formula & case & method & remark & activation free energy at 25 °C (largest rise from the reactants or any earlier minimum) [kJ mol⁻¹] & per-bond log10 TST rate (rate in s⁻¹) for 1 M etchant at T = 25 °C & dilute-limit log k at 25 °C (k = second-order Eyring rate constant per bond in M⁻¹ s⁻¹) \\
\hline
oxidation of the Si–Si bond in the silicon cluster model Si(SiH$_3$)F$_2$–SiH$_3$ by aqueous peracetic acid & extra explicit H2O: 3, etchant: 1 mol/L, reaction type: multistep oxidation & ωB97M-V/SMD//B3LYP-D4 & this method missed its lab check & 58.2 & 2.6 & 2.6 \\